Calculated properties

formula & symmetry & system & method & result \\
\hline
B1 titanium monocarbide & - & -0.8% (110) biaxial strain & r²SCAN & density of states within about 0.2 eV of the Fermi level 0.130 states/eV per atom; Drude plasma energy (mean over directions) 3.822 eV; resistivity times mean free path, ρλ (mean over directions) 23.30 10⁻¹⁶ Ω m²; energy relative to the unstrained cell 2.310 meV/atom; mean in-plane stress, positive in tension -4.693 GPa \\
merenskyite (palladium ditelluride) & - & - & WC+SOC & density of states within about 0.2 eV of the Fermi level 0.496 states/eV per atom; mean Fermi velocity 6.348 10⁵ m/s \\
B19 IrW & Pmma & - & GGA-PBE & density of states within about 0.2 eV of the Fermi level 0.627 states/eV per atom; mean Fermi velocity 5.697 10⁵ m/s \\
hcp hafnium metal & - & - & r²SCAN & density of states within about 0.2 eV of the Fermi level 0.695 states/eV per atom; mean Fermi velocity 4.386 10⁵ m/s \\